Calculated properties

At the r2SCAN level, Ir1 Mn5 (Cmmm) shows an unscreened free-electron (Drude) plasma energy of 3.36 eV, a smallest principal Drude plasma energy ħω_p of 2.36 eV, an energy of the lowest-lying plasmon of 12.80 eV, a solar energy absorption of an opaque layer of 45 %, a daylight transmittance of a 10 nm film of 17 % and a spectral width of the hyperbolic regime of 0.00 eV.